Simulation summary

Calculations on an Ir substitutional on Ti in rutile titanium(IV) oxide [#136] (net spin 3 μB at charge +2 and 2 μB at charge +1) with r²SCAN (remark: depends on the cell's size; from an extrapolated curve; such barriers missed their lab check, and real ones can be far lower) yield a classical electron trapping barrier from configuration-coordinate potential energy curves, defect charge +2 before capture of 0.29 eV.

With r²SCAN, we obtain for a free-standing 0.81 nm diameter [100] nanowire of iridium monosilicide [#62] (20 atoms per repeat, as Ir10Si10) (remark: not checked against measurements; partly reconstructed from the ideal cut) an excess energy with respect to bulk at 0 K of 0.931 eV atom⁻¹ and an energy relative to bulk, normalised to the nominal surface area (T = 0 K) of 2.12 J m-2.

Calculations on a 5-atom In cluster on CH3-terminated Si(111), with one CH3 per top-layer Si atom (unreacted with the surface) with rev-vdW-DF2 (remark: the same calculation in r2SCAN+rVV10 missed its lab check; the flat form isn't level) yield a total energy difference, heaped or upright configuration minus flat-lying configuration of -0.07 eV.

With r²SCAN, we obtain for a Cr interstitial in Al7BN8 [#8] (an ordered alloy) a Bader charge of the Cr atom in charge state +3 of 1.49 e, a Bader charge of the Cr atom in charge state +1 of 1.10 e, a Bader charge of the Cr atom in charge state 0 of 1.17 e, a Bader charge of the Cr atom in charge state -1 of 1.03 e, a Bader charge of the Cr atom in charge state -2 of 1.11 e and a Bader charge of the Cr atom in charge state -3 of 1.04 e.

Calculations on vacancy-mediated migration of Sn in Al3Ru2 [#139] (starting from Sn on Ru's site and a vacancy of Ru, whose lowest pair has Sn moved to Al's site) with RPBE on r2SCAN geometries (remark: not checked against measurements; the host rearranges differently round the pair and the lone vacancy) yield a solute–vacancy binding enthalpy at 0 K (positive when the pair is bound) of 0.55 eV.

With optB88-vdW on rev-vdW-DF2 geometries, we obtain for an ordered monolayer of the carboxylic acid C3H6O2 (R-COOH → RCOO* + ½ H2, R = ethyl) on adsorbate-free Pt(111) surface (5 molecules per nm², 1 per cell) (remark: this kind of calculation missed its lab check; such changes were mostly too negative; noisy by about 0.05 eV) a coating-induced work function change of -2.14 eV.

Calculations on a H interstitial next to a Sc substitutional on Hf in hafnium zirconate [#7] (polar orthorhombic phase, Hf and Zr in alternate (001) planes, charge +1, spin 1/2, about C1 symmetry, nucleus: Sc with 7 O at 2.05 to 2.32 Å and 1 H at 2.28 Å, part of the defect, 2.15 Å from the atom with the most spin) with PBEsol on HSE06 geometries (remark: not checked against measurements) yield a nuclear quadrupole coupling constant of ⁴⁵Sc of -16.4 MHz.

Calculations on the aqueous cleavage of the Si-Si bond of Si(OH)2-Si on an edge of a ten-atom cage cut from silicon and capped with H, as on a (100) face (a cluster model of silicon) by water (helped by NH3) (3 further explicit waters, etchant at 1 mol/L, associative path) with LC-ωPBE-D3(BJ)/SMD//B3LYP-D4 (remark: this method missed its lab check) yield a Gibbs free energy barrier at 25 °C (largest rise from the reactants or any preceding minimum) of 49.8 kJ mol⁻¹ and a log10 of the per-bond transition state theory rate in s⁻¹ at 25 °C in 1 M etchant of 4.1.

Calculations on a surface O atom (bonded to H and Zr, and to W of the adsorbate; 0.5 Å above the adsorbate-free surface's top heavy atom) beside intact adsorbed WF6 on hydroxylated monoclinic ZrO2(-111), with 4.5 bridging OH per nm² (coverage 0.75 per nm²) with HSE06 ΔSCF on r2SCAN+rVV10 geometries (remark: its lab check passed, but had no case like this; a bond of the surface opens) yield an O 1s BE (vs. E_vac of the adsorbate-free surface, one-point calibration to experiment) of 537.12 eV and an O 1s CLS relative to the substrate component of 2.49 eV.

With r²SCAN, we obtain for one additional O atom incorporated in an amorphous Ru50Ti50 matrix (in one cell, at the highest saddle of the easiest endless path, with nearby atoms Ti 2.01, Ti 2.05, Ru 2.08, Ti 2.13, Ru 2.31 Å away, without zero-point energy) (remark: not checked against measurements; for H in metallic glasses such barriers are mostly above the measured ones; a learned potential made the glass) an activation energy of permeability (per atom, from triplet-state O2 gas) of -2.39 eV and a diffusion activation energy ED of 2.23 eV.

With DD-PBE0 on HSE06 geometries, we obtain for a Sc substitutional on Hf in zircon-type hafnium(IV) silicate (charge +1, spin 1, about C1 symmetry, nucleus: Hf with 8 O at 2.06 to 2.28 Å, 4.07 Å from the atom with the most spin) (remark: a lower, rearranged state exists) a spin-up minus spin-down electron count in the atom's Voronoi cell of -0.013 electrons.

With LDA on r2SCAN+rVV10 geometries, we obtain for a free-standing (101) slab of tetragonal (P42/nmc) ZrO2 with 6 cation layers (indexed on a 3.6 × 3.6 × 5.2 Å cell, 1×2 cell, bare, doped with 2 La for Zr and 1 O vacancy per 91 Å² cell, dopants in the outermost cation layer) (remark: the same calculation in r2SCAN+rVV10 missed its lab check; the doped film is only metastable with the dopants in the middle) a segregation energy, E(La at site) − E(La at slab centre) of -1.580 eV per La.

With r2SCAN ΔSCF, we obtain for a Ga atom (with a share of the trapped electrons; neighbours O at 1.87, 1.88 and 1.93 Å; nearest metal Ga at 2.40 Å; 1.57 Å from the defect) at an O vacancy (charge 0; the missing O was bonded to 3 Ga; nearest metals Ga at 1.4 Å, Ga at 1.6 Å, Ga at 2.6 Å, Ga at 3.3 Å and Ga at 3.3 Å) in amorphous Ga-Zn oxide (Ga:Zn = 5:1) (remark: not checked against measurements; a learned potential made the glass; includes a lasting rearrangement of the glass) a Ga 2p BE shift vs. mean Ga BE of the defect-free film of -0.28 eV.

With rev-vdW-DF2, we obtain for hydrogen in-diffusion at the stepped Mo(321) surface (the most weakly bound atom of an adsorbed layer of 10.8 H atoms/nm² (6 per cell), with the others left on the surface, from its most stable site up to 2.15 Å deep to that 2.15 to 4.3 Å deep) (remark: not checked against measurements; not the effective barrier, as the route passes a lower minimum that would trap the atom) an ETS − EIS without zero-point energy of 0.47 eV.

Calculations on a Nb substitutional on Hf next to a La substitutional on Hf in monoclinic hafnium(IV) oxide (charge +2, spin 1, about C1 symmetry, nucleus: O with 2 Hf at 2.04 to 2.09 Å, 1 O at 2.09 Å and 1 La at 2.35 Å, 6.05 Å from the atom with the most spin) with r2SCAN on HSE06 geometries (remark: in a test radical the isotropic part was over 25% off the all-electron value) yield an a_iso(¹⁷O) of -39.0 MHz and an axial component of the ¹⁷O hyperfine tensor, (A∥ − A_iso)/2 of -36.7 MHz.

Calculations on Ni_1 on clean TiC(100) (unreacted with the surface) with r2SCAN+rVV10 (remark: this method missed its lab check) yield an adatom adsorption energy vs. free atom, sign chosen so that positive means bound of 3.26 eV.

With r2SCAN+rVV10, we obtain for a 3-atom Pd cluster on monolayer MoSe2 (lowest form found, unreacted with the surface) (remark: this method missed its lab check; this method wrongly makes the bulk metal magnetic) an E/atom above the bulk metal of 1.79 eV.

Calculations on the aqueous cleavage of the Si-N bond of Si(NHSiH3)(NH2)2-NH2 (a cluster model of silicon nitride) by water (helped by NH3) (3 further explicit waters, etchant at 1 mol/L, associative path) with ωB97M-V/C-PCM//B3LYP-D4 (remark: this method missed its lab check; the change with temperature is unreliable; ωB97M-V's Si-N barriers are far below those from measured etch rates) yield a log10 of the per-bond transition state theory rate in s⁻¹ at 80 °C in 1 M etchant of -0.7.

Calculations on the aqueous ligand exchange [V(H2O)6]³⁺ + C2O4²⁻ → [V(C2O4)(H2O)4]⁺ + 2 H2O (ligand, in any protonation state: oxalate) with r2SCAN-D4/SMD//B3LYP-D4 with 12 explicit outer waters (remark: the same calculation in ωB97M-V/SMD missed its lab check; the method's mean absolute error on like measurements is 2.9 log units) yield a log K for binding at 25 °C of 9.9.

Calculations on the aqueous oxidation of the Si-Ge bond of Si(GeH3)3-GeH3 (a cluster model of SiGe) by H2O2 with HCl (3 further explicit waters, etchant at 1 mol/L, its parts already together, one-step oxidation) with ωB97M-V/SMD//B3LYP-D4 (remark: this method missed its lab check; probably too high, as this functional overestimates saddles with a long O-O bond; ωB97M-V's barriers for Ge and SiGe are far above those from measured etch rates) yield a Gibbs free energy barrier at 25 °C (largest rise from the reactants or any preceding minimum) of 151.3 kJ mol⁻¹ and a log10 of the Eyring rate constant per bond (s⁻¹) at 25 °C and 1 M preassociated etchant of -13.7.

With ωB97M(2) with measured sublimation enthalpies, we obtain for the reaction Ru(cymene)(chd)(g) → Ru(s) + cymene(g) + C6H6(g) + H2(g) (chd: 1,3-cyclohexadiene, cymene: p-cymene) (remark: the same calculation in ωB97M-V missed its lab check) a ΔHr at 298 K of -0.30 eV.

Calculations on a free-standing (101) film of 6 cation layers cut from tetragonal (P42/nmc) ZrO2 (indexed on a 3.6 × 3.6 × 5.2 Å cell, with 2 H2O taken up on each face, doped with 1 Al for Zr and 1 interstitial H per 45 Å² cell, dopants in the outermost cation layer) with LDA on r2SCAN+rVV10 geometries (remark: not checked against measurements; sensitive to the arrangement of H) yield a change in vacuum-level discontinuity on dopant incorporation (surface near the dopants minus remote surface) of 0.30 eV.

With HSE, we obtain for a Hf substitutional on Y next to an Al substitutional on Y in cubic yttrium sesquioxide (in its lowest form at each charge) (remark: not checked against measurements) an Ω_rel for q = +1 with EF at the valence-band maximum of -16.0 Å3, a charge-state +1 relaxation volume, Fermi level pinned to the conduction band edge of -11.4 Å3, a (dE_f/dε_∥)_min over orientations, (001) biaxial strain, tension positive, q = +1, EF = E_VBM of 130 meV/%, a maximum dE_f/dε over defect orientations for biaxial tensile strain in the (001) plane, q = +1, EF at the VBM of 171 meV/%, a rate of change of the formation energy with uniaxial-stress tensile strain along [110], q = +1, Fermi energy at the valence band edge, lowest value over orientations of -19 meV/% and a maximum strain derivative of the defect formation energy over orientations, uniaxial tension along [110], charge state +1, Fermi level at the VBM of 124 meV/%.

Calculations on the band of the rock of CH2 bonded to two C (mixed with the rock of CH3 bonded to C; the higher in wavenumber of 2 such; one mode per cell) at the reacting site after the step Ru(EtCp)2 → C14H17Ru* + H* (Ru(EtCp)2 dissociates at a C-H bond of an ethyl's CH3) on bare Ir(111) (1.0 nm² cell) with rev-vdW-DF2 (remark: such values missed their lab check in r2SCAN+rVV10; the product may have lower forms) yield a harmonic normal-mode frequency of 769 cm-1.

Calculations on the band of the wag of NH2 bonded to Si (one mode per cell) at the reacting site before the step N-H* + HfCl4 → N-HfCl3* + HCl on a-Si3N4 with NH2 and NH surface densities of 4.3 and 4.3 nm⁻² (1.2 nm² cell) with GGA-PBEsol (remark: not checked against measurements; one small patch, and a learned potential made the glass) yield an out-of-plane IR intensity per cell of 27 km/mol.

Calculations on dissociative electron attachment to gas-phase Mg(OAc)2 producing Mg(OAc)⁻ and OAc with CCSD(T)//ωB97X-D3(BJ) (remark: not checked against measurements) yield an Eth (thermochemical, 0 K) of 4.73 eV.

Calculations on hafnium diboride [#191] (AlB2-type structure, in shear on (0001) along [1-100], other stresses relaxed) with r²SCAN yield a Hf-B bond length (most elongated bond of this type) under a shear strain of 0% of 2.512 Å, a Hf-B bond length (most elongated bond of this type) under a shear strain of 1.4% of 2.530 Å, a Hf-B bond length (most elongated bond of this type) under a shear strain of 3.5% of 2.559 Å, a Hf-B bond length (most elongated bond of this type) under a shear strain of 7% of 2.610 Å, a Hf-B bond length (most elongated bond of this type) under a shear strain of 10.5% of 2.665 Å and a Hf-B bond length (most elongated bond of this type) under a shear strain of 14% of 2.724 Å.

Calculations on N on O's site next to a vacancy of O in β-Ga2O3 [C2/m] (on the O site with 3 Ga neighbours at a mean 1.91 Å and the O site with 4 Ga neighbours at a mean 2.01 Å, net spin 1 μB at charge 0 and 0 μB at charge -1, in a metastable form at charge -1) with r²SCAN (remark: one charge is never the lowest (negative U); the host also self-traps holes; such barriers missed their lab check, and real ones can be far lower) yield a classical hole trapping barrier from configuration-coordinate potential energy curves, defect charge -1 before capture of 0.46 eV and a Marcus barrier height for hole trapping at the defect with charge -1 of 0.43 eV.

With LAK on r2SCAN geometries, we obtain for rutile-phase GeO2 (space group P42/mnm) with 4.17% of the Ge atoms replaced by Ce (1.5×10²¹ cm⁻³) (periodic array of neutral dopants, at the undoped r2SCAN lattice, site symmetry mmm, no spin-orbit coupling) (remark: not checked against measurements; another form is close in energy, and other methods may prefer it) a no. of free carriers per dopant (host conduction or valence band) of 0.00.

With TASK on r2SCAN geometries, we obtain for InAlP2 (P-4m2) with Ge on 3.12% of the In sites (3.4×10²⁰ cm⁻³) (ordered alloy, periodic array of neutral dopants, at the undoped r2SCAN lattice, no spin-orbit coupling) (remark: not checked against measurements) a calculated VBM-referenced mean energy of the in-gap impurity band (IB) for majority spin of 1.88 eV, a calculated lower edge of the majority-spin in-gap impurity band relative to the VBM of 1.64 eV, a calculated in-gap IB maximum, E_max − Ev (majority spin) of 1.98 eV, an occupancy of the majority-spin in-gap impurity band of 97 %, a weight of the majority-spin in-gap impurity states on the Ge site of 29 % and a weight on the first coordination shell of Ge of the majority-spin impurity band (IB) within the bandgap of 45 %.

With r²SCAN, we obtain for vanadium (V, which isn't a vacancy) on Al's site in α-Al2O3 [R-3c] (in its lowest form at each charge) (remark: the supercell may bias an open shell's anisotropy; not checked against measurements) an algebraically smallest eigenvalue of Pij, the elastic dipole tensor, in the -1 charge state with EF at the valence-band edge (positive if the crystal expands) of 5.0 eV, a middle of the three eigenvalues of the elastic dipole P, charge state q = -1, Fermi level pinned at the VBM, P > 0 for expansion of 14.9 eV and a maximum principal elastic dipole, charge -1, EF − E_VBM = 0 (positive for expansion) of 14.9 eV.

Calculations on an Au substitutional on Al in AlGa3P4 [#215] (an ordered alloy) with HSE yield a maximum stable charge state of 1 e and a lower end of the stable charge-state range of -2 e.